Simulation summary

1. Au7Al5 in C2/m, Si substituting for Al (12-fold site), 1 in 15: hybrid DFT (HSE06) mean density of states in a window of roughly ±0.4 eV centred on E_F 0.211 states/eV per atom